We ran HSE06 on S at the Br position (S<sub>Br</sub>) in a sheet of CdMn<sub>2</sub>Br<sub>6</sub> (1 of 24 replaced) and found that its E<sub>vac</sub> − E<sub>VBM</sub> is 6.92 eV.

When the (110) surface of Fr<sub>2</sub>Te<sub>3</sub> (Cmc2<sub>1</sub>) (6.9 Å thick) is calculated with PBEsol, the E<sub>vac</sub> − E<sub>VBM</sub> is 4.01 eV.

When Sc at the Hf position (Sc<sub>Hf</sub>) (site 1 of 2) in Hf<sub>4</sub>Zr<sub>2</sub>C<sub>5</sub> (R-3m) (1 of 12 replaced) is calculated with HSE06, the density of states N(E) averaged over approximately E<sub>F</sub> ± 0.4 eV is 0.255 states/eV per atom.

We ran r2SCAN on Ca<sub>5</sub>Ag (C2/m) and found that its density of states N(E) averaged over approximately E<sub>F</sub> ± 0.4 eV is 1.003 states/eV per atom.

We ran LDA on the (100) surface of Ag2CuInS4 (I-4) (14.0 Å film) and found that its density of states N(E) averaged over approximately E<sub>F</sub> ± 0.2 eV is 0.529 states/eV per atom.

When CaPb<sub>4</sub>Te<sub>5</sub> (I4/m) is calculated with HSE06, the theoretical bandgap is 1.60 eV.

When a neutral Ni-on-Fe antisite defect (Ni<sub>Fe</sub>) (next to 4 Co, 4 Ni and 4 Pt) in Fe<sub>2</sub>CoPt<sub>2</sub>Ni<sub>3</sub> (P4mm) (32 atoms/cell) is calculated with PBEsol, the density of states N(E) averaged over approximately E<sub>F</sub> ± 0.4 eV is 0.978 states/eV per atom, the spin polarization near the Fermi level is -52.20 %, the total spin moment m<sub>s</sub> of the cell is 38.29 μB and the largest local magnetic moment (spin contribution) is 2.981 μB.

When Pt at the Ni position (Pt<sub>Ni</sub>) in Rh<sub>7</sub>Ni<sub>2</sub> (P-31m) (1 of 6 replaced) is calculated with r2SCAN (remark: doubtful), the total spin moment m<sub>s</sub> of the cell is 12.19 μB.